Simulation summary

gas-phase DEA reaction SiH3(CF3) + e⁻ → SiH2(CF3)⁻ + H by ωB97M-V//ωB97X-D3(BJ) (remark: not checked against measurements) → thermodynamic energy threshold E_thr at 0 K 1.68 eV
layered hexagonal (held flat) AlN with Ga on 66.7% of the cation sites, stress-free, one quasi-random Ga32Al16N48 cell by LDA (remark: the same calculation in HSE06 missed its lab check) → calculated bandgap energy (counting any defect levels) 2.20 eV
gaseous SbMe2, name: dimethylantimony by ωB97M-V//ωB97X-D3(BJ) (remark: not checked against measurements) → vertical IE 7.54 eV, adiabatic ionization energy 7.47 eV, EA_v 0.75 eV, AEA 0.84 eV, anion vertical detachment energy 0.84 eV
thermal ALD of CuAl2 on Al-terminated θ-CuAl2(001) from [CuI]3, then Al(CH3)3, then H2, doses: 10 Pa for 2 s then 100 Pa for 10 s then 100 Pa for 10 s, with 5 s purges by a mean-field microkinetic model on rev-vdW-DF2 (worse than guessing on published processes) (remark: this model missed its lab check; growth from the precursor alone may be false; saturation is unsure, as dense layers rebuild the surface; unlimited, CVD-like growth from an endless supply of gas, off the film's composition, with solid C favoured) → net number of Al atoms deposited per unit area per cycle at 300 °C 1.4 atoms/nm², net number of Cu atoms deposited per unit area per cycle at 300 °C 7.5 atoms/nm²
amorphous InGaZnO4, In atom (neighbours O at 2.05, 2.05, 2.06, 2.18 and 2.34 Å; nearest metal Ga at 3.10 Å; 2.48 Å from the defect) at an O vacancy holding one H (charge 0; as H on metal; the missing O was bonded to 2 In and 1 Ga; nearest metals Ga at 2.1 Å, Ga at 2.3 Å, In at 2.5 Å, In at 2.7 Å and In at 3.4 Å) by HSE06 on r²SCAN geometries (remark: a learned potential made the glass; it may ionize in a larger cell; this form is never the stable one in HSE06) → s contribution to the local spin moment in the PAW sphere 0.004 electrons, p-projected spin density integrated over the atomic PAW sphere 0.002 electrons, n_d↑ − n_d↓ in the atom's PAW sphere 0.001 electrons
hydroxylated α-Al2O3(0001), with 15.3 bridging OH per nm², band of the bend of OH bonded to two Al (the 2nd highest in wavenumber of 3 such; 2 modes per cell) at the reacting site after the step O-H* + SiMe3(NMe2) → O-SiMe3* + HNMe2, 1.4 nm² cell by rev-vdW-DF2 (remark: such values missed their lab check in r2SCAN+rVV10; the product may have lower forms; less sure, as it couples to atoms that were held) → intensity-weighted band center in the harmonic approximation 813 1/cm
magnesium oxide (MgO), H interstitial, each chemical potential set to the energy per atom of the pure element by rev-vdW-DF2 with HSE06 band edges (remark: not checked against measurements) → formation energy ΔE_f with the Fermi level at the center of the bandgap 1.95 eV, most stable charge state with the Fermi level at midgap 1 e
gaseous MoF3Cl2 by PBE0-D3(BJ) → dipole moment of the molecule, μ 0.40 D, HOMO level -7.98 eV, calculated H-L gap 3.08 eV, zero-point vibrational energy 25.5 kJ mol⁻¹, S°(298 K) 383 J/(mol K), harmonic wavenumber of the strongest infrared band 736 1/cm